PBEsol on r²SCAN geometries predicts that Mn on Ti's site in TiAl3 (I4/mmm) (rich limits set by the pure elements or spontaneous vacancies, ignoring other compounds) (remark: not checked against measurements) has a solution energy of Mn under Ti-rich conditions, relative to bulk Mn of 1.18 eV and a solution energy of Mn under Al-rich conditions, relative to bulk Mn of -0.43 eV.
r²SCAN+rVV10 on r²SCAN geometries gives an additional cobalt atom in the amorphous Si3N4 matrix (charge state q = 0, lowest-energy site per supercell, averaged over supercells) (remark: not checked against measurements; a learned potential made the glass; the guest binds to a flaw of the glass in some cells) an insertion energy relative to bulk Co of 1.22 eV and an E_sol vs. isolated Co atom of -3.67 eV.
HSE06 on r²SCAN geometries gives an additional aluminum atom in the amorphous Si2N2O matrix (charge state q = 0, lowest-energy site per supercell, averaged over supercells) (remark: not checked against measurements; a learned potential made the glass; charge or spin leaves the guest in some cells; the guest binds to a flaw of the glass in some cells; the glass settled further in some cells) an E_sol vs. isolated Al atom of -3.09 eV.
RPBE on r²SCAN geometries gives Rh on Si's site in TiSi2 (Fddd) (rich limits set by the pure elements or spontaneous vacancies, ignoring other compounds) (remark: not checked against measurements) a solution energy of Rh under Ti-rich conditions, relative to bulk Rh of 0.04 eV and a solution energy of Rh under Si-rich conditions, relative to bulk Rh of 0.81 eV.
HSE06 on r²SCAN geometries gives a single Ru interstitial in silicon-rich amorphous SiN:H with 13% H content (q = +2, midgap Fermi level, mean over the most stable site in each supercell) (remark: not checked against measurements; the glass is a bond-switching model) an E_sol vs. isolated Ru atom of -2.97 eV.
r²SCAN+rVV10 on r²SCAN geometries predicts that an interstitial Mo impurity in a-Si:H with hydrogen concentration of 10 at.% (q = +1, midgap Fermi level, mean over the most stable site in each supercell) (remark: not checked against measurements; a learned potential made the glass; charge or spin leaves the guest in some cells; the glass settled further in some cells) has an insertion energy relative to bulk Mo of 0.57 eV and an E_sol vs. isolated Mo atom of -5.42 eV.
rev-vdW-DF2 on r²SCAN+rVV10 geometries gives one Ar atom in non-crystalline SiCN hydrogenated to 39 at.% H (cell formula Si36N22C28H54) (site of lowest insertion energy in one supercell, nearest atom of the unperturbed glass 2.74 Å from its center, tightest contact Ar–H 2.75 Å) (remark: not checked against measurements; the glass is a bond-switching model) a solution energy (relative to the free gas, negative if bound) of -0.21 eV.
optB86b-vdW on r²SCAN geometries predicts that a nickel-for-silicon substitution in pentatitanium trisilicide (P63/mcm, No. 193) (chemical potentials bounded by the elemental phases or spontaneous vacancy formation, competing compounds not considered) (remark: not checked against measurements; a lower electronic state may exist) has a solution energy of Ni under Ti-rich conditions, relative to bulk Ni of -0.45 eV and a solution energy of Ni under Si-rich conditions, relative to bulk Ni of 1.62 eV.
r²SCAN gives O bound to a monovacancy in hafnium (P63/mmc, No. 194) (O coordinated by 5 Hf, vacancy formation energy included, O from H2O releasing H2) (remark: not checked against measurements; a site further from the vacancy may bind it more) an energy of solution ΔE_sol (ZPE not included) of -1.04 eV and an E_sol (with ZPE) of -1.27 eV.
RPBE on rescaled r²SCAN geometries gives the V_Zr–F complex in zirconium nitride (Fm-3m, No. 225) (F coordination: 3 Zr + 4 N, incl. E_f of the Zr vacancy, μ_F from F2(g), μ_Zr from elemental Zr) (remark: not checked against measurements) an energy of solution ΔE_sol (ZPE not included) of 1.37 eV and an energy of solution corrected for zero-point vibrations using r2SCAN frequencies of 1.42 eV.
PBEsol on rescaled r²SCAN geometries predicts that a boron interstitial in tungsten disilicide (I4/mmm, No. 139) (B in its ground-state site, adjacent to 4 Si and 4 W, alpha-rhombohedral boron as the reference state) (remark: not checked against measurements) has an energy of solution ΔE_sol (ZPE not included) of 2.76 eV.
PBEsol on r²SCAN geometries predicts that a silver-for-cobalt substitution in cobalt disilicide (Fm-3m, No. 225) (chemical potentials bounded by the elemental phases or spontaneous vacancy formation, competing compounds not considered) (remark: not checked against measurements) has a solution energy of Ag under Co-rich conditions, relative to bulk Ag of 2.89 eV and a solution energy of Ag under Si-rich conditions, relative to bulk Ag of 1.15 eV.
RPBE on rescaled r²SCAN geometries predicts that O trapped at a vacancy of Cu in CuAl2 (I4/mcm) (O next to 4 Al, including the vacancy's formation, O taken from O2 gas, removed Cu referred to the pure element) (remark: not checked against measurements) has an energy of solution ΔE_sol (ZPE not included) of -2.35 eV and an energy of solution corrected for zero-point vibrations using r2SCAN frequencies of -2.32 eV.
r²SCAN+rVV10 on rescaled r²SCAN geometries gives interstitial B in Ti (P63/mmc) (most stable site, B next to 6 Ti, B taken from B2H6 with release of H2) (remark: the same calculation in r2SCAN missed its lab check on heats of solution) an energy of solution ΔE_sol (ZPE not included) of -0.35 eV and an energy of solution corrected for zero-point vibrations using r2SCAN frequencies of -0.69 eV.
PBE0-D3(BJ) on r²SCAN+rVV10 geometries predicts that one CO2 molecule in a-SiN:H with 20 at.% H (Si44N62H26 model) (site of lowest insertion energy in one supercell, nearest atom of the unperturbed glass 2.26 Å from its center, tightest contact O–H 2.23 Å) (remark: not checked against measurements; the glass is a bond-switching model; for the intact gas, which may also react with the glass) has a solution energy (relative to the free gas, negative if bound) of -0.65 eV.
PBEsol on r²SCAN geometries predicts that a cobalt-for-aluminum substitution in nickel monoaluminide (Pm-3m, No. 221) (chemical potentials bounded by the elemental phases or spontaneous vacancy formation, competing compounds not considered) (remark: not checked against measurements) has a solution energy of Co under Ni-rich conditions, relative to bulk Co of 0.43 eV and a solution energy of Co under Al-rich conditions, relative to bulk Co of 1.55 eV.
r²SCAN predicts that interstitial Al in amorphous SiOCN containing 11% H (q = +1, midgap Fermi level, mean over the most stable site in each supercell) (remark: not checked against measurements; the glass is a bond-switching model) has an insertion energy relative to bulk Al of 0.51 eV and an E_sol vs. isolated Al atom of -3.08 eV.
r²SCAN+rVV10 on rescaled r²SCAN geometries predicts that interstitial F in Ni3Si (Pm-3m) (most stable site, F next to 1 Si and 3 Ni, F taken from HF with release of H2) (remark: not checked against measurements) has an energy of solution ΔE_sol (ZPE not included) of 4.53 eV and an energy of solution corrected for zero-point vibrations using r2SCAN frequencies of 4.49 eV.
r²SCAN+rVV10 gives one NH3 molecule in borophosphosilicate glass with three B and two P to 14 Si (modelled as Si28B6P4O75) (at one cell's lowest site, centred 2.2 Å from the nearest atom of the undisturbed glass, closest contact N to B 1.69 Å) (remark: not checked against measurements; the glass is a bond-switching model; a structure isn't fully relaxed) a solution energy (relative to the free gas, negative if bound) of -0.98 eV and a ΔZPE of dissolution of 0.18 eV.
r²SCAN on r²SCAN+rVV10 geometries predicts that one HCl molecule in hydrogenated amorphous silicon carbide (SiC:H) with 42% H (modelled as Si40C44H60) (at one cell's lowest site, centred 2.93 Å from the nearest atom of the undisturbed glass, closest contact H to H 1.77 Å) (remark: not checked against measurements; the glass is a bond-switching model; for the intact gas, which may also react with the glass) has a solution energy (relative to the free gas, negative if bound) of -0.25 eV.
r²SCAN+rVV10 on r²SCAN geometries predicts that a single Mg impurity atom in densified SiO2 glass (charge state q = 0, lowest-energy site per supercell, averaged over supercells) (remark: not checked against measurements; the glass is a bond-switching model) has an insertion energy relative to bulk Mg of 0.27 eV and an E_sol vs. isolated Mg atom of -1.55 eV.
r²SCAN gives an additional molybdenum atom in the amorphous Si4O5N2 matrix (q = +1, midgap Fermi level, mean over the most stable site in each supercell) (remark: not checked against measurements; a learned potential made the glass) an insertion energy relative to bulk Mo of 3.54 eV and an E_sol vs. isolated Mo atom of -2.07 eV.
r²SCAN gives the V_Ti–F complex in titanium aluminide (P4/mmm, No. 123) (4-fold Ti-coordinated F, one Al transferred from the Al to the Ti sublattice, relative to the defect-free host, F supplied by HF with H2 as by-product, Ti at its elemental chemical potential) (remark: not checked against measurements; run without spin, though r2SCAN would give the crystal moments) an energy of solution ΔE_sol (ZPE not included) of 1.77 eV and an E_sol (with ZPE) of 1.71 eV.
r²SCAN predicts that the V_Al–B complex in cobalt aluminide (Pm-3m, No. 221) (B coordination: 8 Co + 6 Al, vacancy E_f included, reference states: α-B (rhombohedral) and pure Al) (remark: not checked against measurements; run without spin, though r2SCAN would give the crystal moments) has an energy of solution ΔE_sol (ZPE not included) of 2.25 eV.
PBEsol on rescaled r²SCAN geometries gives O trapped at a vacancy of Sc in Al3Sc (Pm-3m) (O next to 3 Al, including the vacancy's formation, O taken from H2O with release of H2, removed Sc referred to the pure element) (remark: not checked against measurements) an energy of solution ΔE_sol (ZPE not included) of 2.00 eV and an energy of solution corrected for zero-point vibrations using r2SCAN frequencies of 1.79 eV.
DD-PBE0 on r²SCAN geometries gives an extra Rh atom in fluorosilicate glass (SiOF) with 7% F (charge +2, Fermi level at mid-gap, mean over cells' lowest sites) (remark: not checked against measurements; the glass is a bond-switching model) an E_sol vs. isolated Rh atom of 0.38 eV.
DD-PBE0 on r²SCAN geometries gives an additional Mo atom in organosilicate glass (SiCOH) containing one CH3 group for every three Si (charge state q = 0, lowest-energy site per supercell, averaged over supercells) (remark: not checked against measurements; the glass is a bond-switching model) an E_sol vs. isolated Mo atom of -0.30 eV.
r²SCAN+rVV10 on rescaled r²SCAN geometries gives a boron interstitial in tantalum carbide (Fm-3m, No. 225) (lowest-energy site, B coordinated by 3 C and 1 Ta, B from B2H6 with H2 as by-product) (remark: not checked against measurements) an energy of solution ΔE_sol (ZPE not included) of 4.03 eV and an energy of solution corrected for zero-point vibrations using r2SCAN frequencies of 3.72 eV.
rev-vdW-DF2 on r²SCAN+rVV10 geometries predicts that one He atom in non-crystalline HfAl2O5 (site of lowest insertion energy in one supercell, nearest atom of the unperturbed glass 2.35 Å from its center, tightest contact He–O 2.44 Å) (remark: not checked against measurements; a learned potential made the glass) has a solution energy (relative to the free gas, negative if bound) of 0.31 eV.
PBEsol on r²SCAN geometries predicts that Sr_i in a-SiCN:H ([H] = 39 at.%) (charge state q = 0, lowest-energy site per supercell, averaged over supercells) (remark: not checked against measurements; the glass is a bond-switching model) has an insertion energy relative to bulk Sr of -0.84 eV and an E_sol vs. isolated Sr atom of -2.65 eV.
HSE06 on r²SCAN geometries gives an additional copper atom in the amorphous La2Hf2O7 matrix (q = -1, midgap Fermi level, mean over the most stable site in each supercell) (remark: not checked against measurements; a learned potential made the glass) an E_sol vs. isolated Cu atom of 0.02 eV.
r²SCAN+rVV10 predicts that one Ne atom in non-crystalline HfO2 (site of lowest insertion energy in one supercell, nearest atom of the unperturbed glass 2.07 Å from its center, tightest contact Ne–O 2.30 Å) (remark: not checked against measurements; a learned potential made the glass) has a solution energy (relative to the free gas, negative if bound) of 0.66 eV and a ΔZPE of dissolution of 0.04 eV.